DFT results

Task: estimate the VASP (mBJ) result for 7 µm of 2H-SiC, doped to 2e15 cm⁻³.
Answer: reverse bias at breakdown 1070 V and minimum hole energy for impact ionisation 4.67 eV

Task: estimate the Quantum ESPRESSO (PBE) result for 10 µm thick 2H-C with a doping concentration of 2×10¹⁵ cm⁻³.
Answer: reverse bias at breakdown 2720 V, E_max at breakdown 3.04 MV/cm and minimum hole energy for impact ionisation 6.40 eV